{"compound": "2×1-reconstructed Si(001) with all other surface sites terminated by Cl", "system": "reaction SnCl2(g) → SnCl2* (addition to dangling bonds; the Sn atom bridges the two sites) at the two atoms of one dimer (bare Ge and bare Ge), 2.36 nm² surface cell", "method": "r2SCAN+rVV10", "length of the new Sn-Ge bond in the product (shorter of two) [Å]": 2.67, "length of the new Sn-Ge bond in the product (longer of two) [Å]": 2.68}